Simulation summary

r2SCAN predicts that Nd(SO4)(OH) (space group P2_1/c, #14) has a B/G ratio of 2.41, a longitudinal sound velocity of 5.46 km/s, a sound velocity vT (shear mode) of 2.82 km/s, an average sound speed v_avg of 3.16 km/s, a Debye temperature (ΘD) of 417 K and an amorphous limit of the lattice thermal conductivity of 1.2 W/m·K.